Simulation summary

When the reaction [C2H3O2]* + HfCp(NMe2)3 → NMe2* + [C2H3O2]Hf(C5H5)(NMe2)2 (HfCp(NMe2)3 = (cyclopentadienyl)tris(dimethylamido)hafnium) at a full inhibitor layer of acetic acid (bound by AcOH + OH* → C2H3O2* + H2O; 3.4 per nm²), less one molecule per cell, on amorphous SiO2 with 4.1 OH per nm² (1.45 nm² cell) is calculated with r2SCAN+rVV10 (remark: not checked against measurements; an unconfirmed saddle; one patch of a glass that a learned potential made; the slab has a lower form), the ETS − E(separated reactants) is 0.16 eV and the activation barrier relative to the adsorbed state is 1.08 eV.